Computed values

| Crystal | Space group | Case | Functional | Remark | Result |
|---|---|---|---|---|---|
| monoclinic HfZrSi<sub>4</sub>C<sub>6</sub> | Cm | +2% biaxial strain parallel to (001) | TASK | - | electron band mass 0.34 mₑ |
| orthorhombic indium tantalate | Cmcm | -2.4% biaxial strain parallel to (001) | GGA-PBEsol | - | electron band mass 0.56 mₑ |
| monoclinic ZrHfS<sub>3</sub>Se | Cm | - | SCAN+rVV10 | doubtful: it includes the strain energy of another functional's geometry | formation energy -1.75 eV per atom |
| tetragonal Rb<sub>3</sub>TcO<sub>4</sub> | I-42m | ε_[100] = +2%, uniaxial | r²SCAN | - | cell volume per atom 21.1 Å3/atom |